When the reaction Ir(cod)Cp(g) + 69/4 O2(g) → Ir(s) + 13 CO2(g) + 17/2 H2O(g) (cod: 1,5-cyclooctadiene) is calculated with RPBE//rev-vdW-DF2 (remark: this method missed its lab check, putting depositions too far uphill), the electronic reaction energy is -71.38 eV, the reaction free energy with each gas at 1 bar (200 °C) is -73.09 eV, the reaction free energy with each gas at 1 bar (300 °C) is -73.53 eV and the reaction free energy with each gas at 1 bar (400 °C) is -73.98 eV.
When the reaction Sc(N(CH3)2)3(g) + SiH2Cl2(g) → ScSi(s) + 3 CH3NCH2(g) + 3/2 H2(g) + 2 HCl(g) is calculated with optB88-vdW//rev-vdW-DF2 (remark: this method missed its lab check, putting depositions too far uphill), the electronic reaction energy is 4.43 eV, the reaction free energy with each gas at 1 bar (200 °C) is 1.06 eV, the reaction free energy with each gas at 1 bar (300 °C) is 0.47 eV and the reaction free energy with each gas at 1 bar (400 °C) is -0.13 eV.